DFT results

1. Sc2P3N7 [P-421m]: r²SCAN net moment 0.00 μB/atom
2. ZnF₂·H₂O [#63]: r²SCAN net moment 0.00 μB/atom